KTaWO<sub>6</sub>(011) surface (space group Ima2, no. 46) by r²SCAN (remark: may be polar) => surface energy 0.9 J/m2
cupromolybdite (Cu<sub>3</sub>Mo<sub>2</sub>O<sub>9</sub>), (101) face by r²SCAN => surface energy 0.3 J/m2